Computed values

We ran r2SCAN on Cu₂HgSnTe₄ (space group I-42m, no. 121) (biaxially strained by +0.75% in the (001) plane) and found that its strain component in the direction normal to (001) is -0.910 %.

When TiVSi (space group P4/nmm, no. 129) (under uniaxial strain of +2% in the [100] direction) is calculated with HSEsol, the calculated band gap is 0.00 eV.

When In3Ga2P3As2 (space group Imm2) is calculated with PBEsol (remark: without LO-TO splitting), the highest phonon wavenumber at q = 0 (without LO–TO splitting) is 338 cm^-1.

We ran PET-OMat-S (machine-learned potential) on Y₃Sc₂AlN₆ (space group P3m1, no. 156) and found that its formation enthalpy is -1.64 eV per atom.

We ran PBEsol on Mg2AgInSe4 (space group I-42m) (at 3 GPa) (remark: doubtful) and found that its total (electronic + ionic) dielectric constant is 8.9.

When Mn₂BiS (space group R-3m, no. 166) is calculated with SevenNet-l3i5 (machine-learned potential) (remark: without LO-TO splitting), the highest phonon wavenumber at q = 0 (without LO–TO splitting) is 346 cm^-1.

We ran HSE06 on PbSnTe₂ (space group R3m, no. 160) (under uniaxial strain of +2.4% in the [1-100] direction) and found that its frequency of the lowest Γ-point optical mode (negative values denote imaginary frequencies) is 39.36 cm^-1.

When spinel Zn₂SnO₄ (space group Fd-3m, no. 227) is calculated with MACE-MPA-0 (machine-learned potential), the frequency of the lowest Γ-point optical mode (negative values denote imaginary frequencies) is 101.2 cm^-1.

We ran HSE06 on HfCo₃ (space group Pm-3m, no. 221) (remark: doubtful: the run may have ended in a false, metastable or unconverged electronic or spin state) and found that its frequency of the lowest Γ-point optical mode (negative values denote imaginary frequencies) is 111.1 cm^-1.

We ran PET-MAD-S 1.6 (machine-learned potential) on Hf₂PbC (space group P6₃/mmc, no. 194) (remark: without LO-TO splitting) and found that its highest phonon wavenumber at q = 0 (without LO–TO splitting) is 572 cm^-1.

We ran PBEsol on HfSn2 (space group Cmcm) and found that its cell volume per atom is 22.1 Å³/atom.

When TaMo₂Cu₆Al₃ (space group Cmmm, no. 65) is calculated with MACE-MPA-0 (machine-learned potential), the transverse sound velocity v_t of the polycrystalline aggregate is 2.578 km/s and the θ_D from the mean sound velocity is 363.5 K.

When Ba₃Sc₄O₉ (space group R-3, no. 148) is calculated with MACE-MPA-0 (machine-learned potential), the cell volume per atom is 14.9 Å³/atom.

When AsTeS (space group C2/m, no. 12) is calculated with TPSSh, the calculated band gap is 0.77 eV.

In experiments on AlN (P63mc), the electron mobility is 426 cm²/(V s), the hole mobility is 14 cm²/(V s) (wurtzite, highest value) and the hole mobility is 14 cm²/(V s) (wurtzite, 300 K, intrinsic). We ran PBEsol on HSE06 bands with spin–orbit coupling on AlN and found that its 300 K electron mobility averaged over x, y and z is 841.5 cm2/V·s, its basal-plane component of the electron mobility tensor at room temperature is 970.9 cm2/V·s, its c-axis electron mobility at room temperature is 582.8 cm2/V·s, its direction-averaged hole drift mobility at room temperature is 72.69 cm2/V·s, its basal-plane hole mobility at room temperature is 27.65 cm2/V·s and its hole mobility along the c axis at room temperature is 162.8 cm2/V·s.

We ran DD-r2SCANH on SrZn2F6 (space group C2/m) and found that its calculated band gap is 10.65 eV.

We ran r2SCAN+rVV10 on Cs₂PbBr₄ (space group C2/m, no. 12) (biaxially strained by +1% in the (010) plane) and found that its strain energy E_s is 0.700 meV/atom and its direction-averaged in-plane stress σ_ip (positive for tension) is 0.290 GPa.

When Rb2CsKAg4S4 (space group C2/m) is calculated with GLLB-SC, the calculated smallest direct gap is 1.415 eV.

When Cd₂SnGeAs₄ (space group I-4, no. 82) is calculated with PET-MAD-S 1.6 (machine-learned potential) (remark: without LO-TO splitting), the highest phonon wavenumber at q = 0 (without LO–TO splitting) is 246 cm^-1.

When Zr₂CoIr₃In₂ (space group C222, no. 21) (+3% (010) biaxial strain, out-of-plane dimension fixed) is calculated with r2SCAN, the electronic density of states near the Fermi level (within about 0.2 eV) is 0.357 states/eV per atom, the strain energy E_s is 36.95 meV/atom and the direction-averaged in-plane stress σ_ip (positive for tension) is 10.93 GPa.

When Pd₇Pb (space group I4/mmm, no. 139) is calculated with r2SCAN (remark: without LO-TO splitting), the highest phonon wavenumber at q = 0 (without LO–TO splitting) is 200 cm^-1.

When NbRuCo₂ (space group P4/mmm, no. 123) (in the VRuCo₂ lattice) is calculated with PBEsol (remark: without LO-TO splitting), the highest phonon wavenumber at q = 0 (without LO–TO splitting) is 303 cm^-1.

When MoN₂ (space group P-6m2, no. 187) (pressurized to 10 GPa) is calculated with r2SCAN (remark: without LO-TO splitting), the highest phonon wavenumber at q = 0 (without LO–TO splitting) is 1139 cm^-1.

When Pd3CuAg2O6 (space group P2/m) (on the lattice of Pd3Ag2AuO6) is calculated with SevenNet-0 (machine-learned potential), the frequency of the lowest Γ-point optical mode (negative values denote imaginary frequencies) is 60.08 cm^-1.

We ran SG4 on Ba₂CN₂Cl₂ (space group C2/m, no. 12) and found that its G_VRH is 12.69 GPa, its aggregate Young's modulus Y (VRH) is 34.26 GPa, its highest phonon frequency at q = 0 for the cell used in the calculation is 2025 cm^-1, its isotropic Poisson ratio (VRH) is 0.350, its longitudinal sound speed in the polycrystalline material is 3.814 km/s and its transverse sound velocity v_t of the polycrystalline aggregate is 1.830 km/s.

We ran PBEsol on GaAl₂Sb₃ (space group P3m1, no. 156) (pressurized to 6 GPa) and found that its cell volume per atom is 26.5 Å³/atom.

We ran PET-OMAD-S+D3(BJ) (machine-learned potential) on ZrTiSnS6 (space group P3m1) (-1% uniaxial strain along [11-20]) and found that its frequency of the lowest Γ-point optical mode (negative values denote imaginary frequencies) is 34.33 cm^-1.

We ran PBEsol on SrHgIn₂Ge (space group I4mm, no. 107) (biaxially strained by -0.8% in the (110) plane) and found that its strain component in the direction normal to (110) is 0.997 %.

We ran PBEsol on ZnCu₇ (space group Fm-3m, no. 225) and found that its cell volume per atom is 11.5 Å³/atom.

When La₄Pt₄Bi₃Sb (space group Imm2, no. 44) is calculated with r2SCAN (remark: without LO-TO splitting), the highest phonon wavenumber at q = 0 (without LO–TO splitting) is 190 cm^-1.

When RbLi7O4 (space group P-43m) is calculated with MACE-MPA-0 (machine-learned potential) (remark: doubtful: the cell and its end members may not have kept one structure), the enthalpy of mixing ΔH_mix from the Fm-3m end members Li₂O and Rb₂O is 276.7 meV/atom.

When MoNb₄N₅ (space group P-6m2, no. 187) is calculated with PBEsol, the D_calc is 8.497 g/cm^3, the mean nearest-neighbour (NN) spacing is 2.200 Å, the lattice parameter a is 2.924 Å, the c-axis length is 14.19 Å and the mean Mo-site bond distance (CN = 6) is 2.175 Å.